CaB2O4 (P21), (110) surface; r²SCAN; specific surface energy: 0.97 J m-2
CdMnGeO4 (P4122), (001) surface, another cut; r2SCAN+U+rVV10 (remark: may be polar); specific surface energy: 1.31 J m-2
LiAgSn2F10·2H2O (P1), (101) surface; r²SCAN (remark: perhaps lowered by a distortion); specific surface energy: 0.23 J m-2
CaPb2SnPo2Te2 (Pmmm, no. 47), (010) face; r2SCAN+rVV10; specific surface energy: 0.36 J m-2
Co8B (Fm-3m), (331) surface; r²SCAN; specific surface energy: 2.35 J m-2
Tl2W2O7 (P-1, no. 2), (101) face; r²SCAN (remark: perhaps lowered by a distortion); specific surface energy: 0.20 J m-2
Ta3BN (Cmcm, no. 63), (001) face; r²SCAN; specific surface energy: 2.86 J m-2
ordered Sn0.125Ge0.875P2 (P2/m, no. 10), (100) face; r²SCAN; specific surface energy: 0.04 J m-2
Al2O3 (P4/m, no. 83), (110) face; r²SCAN; specific surface energy: 0.92 J m-2; vs experiment: Al2O3 (phase not stated): mean surface energy 0.905 J/m² (polycrystal)
Na2Se2O7 (C2/c), (100) surface; r²SCAN; specific surface energy: 0.10 J m-2
orthorhombic AgInS2, (110) face; r²SCAN; specific surface energy: 0.43 J m-2
TiMo6Mn (R-3m, no. 166), (13-41) face; GGA-PBEsol; specific surface energy: 3.30 J m-2